{"compound": "Ba3 O6 V1", "space_group": "Cmc2_1", "method": "r2SCAN shifted to the HSE06 gap", "refractive index at 589 nm (along a)": 1.91, "refractive index at 589 nm (along b)": 1.90, "refractive index at 589 nm (along c)": 0.93}
{"compound": "Li2 S4 U1", "space_group": "Imma", "method": "r2SCAN shifted to the HSE06 gap", "refractive index at 589 nm (along a)": 2.75, "refractive index at 589 nm (along b)": 2.24, "refractive index at 589 nm (along c)": 3.13}
{"compound": "Cl6 In1 Na3", "space_group": "P-31c", "method": "r2SCAN+rVV10 shifted to the HSE06 gap", "refractive index at 589 nm (across c)": 1.68, "refractive index at 589 nm (along c)": 1.69}
{"compound": "Cu3NiO(PO4)2", "space_group": "P21/c", "method": "r2SCAN+U shifted to the HSE06 gap", "refractive index at 589 nm (along b)": 1.89, "refractive index at 589 nm (at 13° from c)": 1.90, "refractive index at 589 nm (at 24° from a)": 2.01}
{"compound": "Ag1 Cs1 P1 Rb1", "space_group": "P2_1/m", "method": "r2SCAN+rVV10 shifted to the HSE06 gap", "refractive index at 589 nm (at 36° from a)": 2.53, "refractive index at 589 nm (at 53° from c)": 3.13, "refractive index at 589 nm (along b)": 3.53}
{"compound": "C5H8FNO2", "space_group": "P2_12_12_1", "method": "r2SCAN+rVV10 shifted to the HSE06 gap", "refractive index at 589 nm (along a)": 1.57, "refractive index at 589 nm (along b)": 1.63, "refractive index at 589 nm (along c)": 1.61}
{"compound": "Al2 O6 V1 Zn1", "space_group": "C2/c", "method": "r2SCAN+U shifted to the HSE06 gap", "refractive index at 589 nm (nearly perpendicular to the ab plane)": 1.85, "refractive index at 589 nm (along b)": 1.89, "refractive index at 589 nm (at 8° from a)": 2.04}
{"compound": "Cl4 O2 Os1 Rb2", "space_group": "I4/mmm", "method": "r2SCAN+rVV10 shifted to the HSE06 gap", "refractive index at 589 nm (across c)": 1.84, "refractive index at 589 nm (along c)": 2.10}
{"compound": "O8 Os2 Rb3 Tl1", "space_group": "P-3m1", "method": "r2SCAN shifted to the HSE06 gap", "refractive index at 589 nm (across c)": 2.14, "refractive index at 589 nm (along c)": 2.15}
{"compound": "Rb2CdAsH", "space_group": "P21/m", "method": "r2SCAN+rVV10 shifted to the HSE06 gap", "refractive index at 589 nm (at 37° from c)": 2.52, "refractive index at 589 nm (at 18° from a)": 2.60, "refractive index at 589 nm (along b)": 3.47}
{"compound": "LiScW2O8", "space_group": "C2/c", "method": "r2SCAN shifted to the HSE06 gap", "refractive index at 589 nm (along b)": 2.13, "refractive index at 589 nm (at 28° from c)": 2.21, "refractive index at 589 nm (at 28° from a)": 2.26}
{"compound": "Co1 F6 Ru1", "space_group": "R-3", "method": "r2SCAN+U shifted to the HSE06 gap", "refractive index at 589 nm (across c)": 1.79, "refractive index at 589 nm (along c)": 1.81}
{"compound": "C14H12Fe2N2O6", "space_group": "P2_1/c", "method": "r2SCAN+rVV10 shifted to the HSE06 gap", "refractive index at 589 nm (along c)": 1.86, "refractive index at 589 nm (along b)": 1.87, "refractive index at 589 nm (perpendicular to the bc plane)": 1.99}
{"compound": "Cs2 Ir1 O4 Rb1", "space_group": "I-4m2", "method": "r2SCAN shifted to the HSE06 gap", "refractive index at 589 nm (across c)": 2.28, "refractive index at 589 nm (along c)": 1.74}
{"compound": "CaTcF6", "space_group": "R-3", "method": "r2SCAN shifted to the HSE06 gap", "refractive index at 589 nm (across c)": 1.51, "refractive index at 589 nm (along c)": 1.52}
{"compound": "I1 O4 Pb1 Re1", "space_group": "Pmn2_1", "method": "r2SCAN shifted to the HSE06 gap", "refractive index at 589 nm (along a)": 2.50, "refractive index at 589 nm (along b)": 2.39, "refractive index at 589 nm (along c)": 2.28}